Simulation summary

Calculations on Fe3LaO9Sr2 in P-3m1 with HSE06 yield a largest on-site spin moment of 3.817 μ_B. Experimentally, Fe3LaO9Sr2 (phase not stated) has an ordered moment of 2.8 μB (for Fe, Fe5+ site, charge-ordered state, approximate, neutron diffraction).
Calculations on a (001) slab of rock-salt BiGd (film thickness 15.7 Å) with HSE06 yield a largest on-site spin moment of 6.909 μ_B.
With HISS, we obtain for a (11-20) slab of CrN2W in R3m (film thickness 7.1 Å) (remark: not the ground state) a largest on-site spin moment of 3.394 μ_B.
With r²SCAN, we obtain for a neutral Sb vacancy (V_Sb) (4-fold site) in Mg4RbSb3 in P4/mmm (supercell of 32 atoms) a largest on-site spin moment of 0.085 μ_B.
With GGA-PBEsol, we obtain for a (11-20) slab of AlCu2FeO4 in P-3m1 (film thickness 5.6 Å) a largest on-site spin moment of 3.370 μ_B.
With RS-DDH, we obtain for W substituting for Ta (W_Ta) in InO4Ta in C2/m (1 out of 6) (remark: doubtful: the result may have an error that comes from the set-up or the analysis) a largest on-site spin moment of 0.433 μ_B.
Calculations on Re substituting for Al (Re_Al) (4-fold site) in θ-Al2O3 in C2/m (1 out of 12) with r²SCAN (remark: doubtful: two programs disagree under PBEsol) yield a largest on-site spin moment of 1.087 μ_B.
Calculations on CoS26 in P1 with r2SCAN+rVV10 yield a largest on-site spin moment of 1.277 μ_B.